Computed values

An O atom (bonded to 2 In and 1 Zn; 2.97 Å from the defect) at an O vacancy (charge +2; the missing O was bonded to 2 In and 2 Zn; nearest metals In at 2.2 Å, In at 2.4 Å, Zn at 2.7 Å, Zn at 2.9 Å and Zn at 3.1 Å) in a-InGaZnO4 cooled at a rate of 270 × 10¹² K/s was studied in HSE06 on r²SCAN geometries (remark: such values missed their lab check; a learned potential made the glass), where its quadrupole coupling C_Q of ¹⁷O equals 4.39 MHz.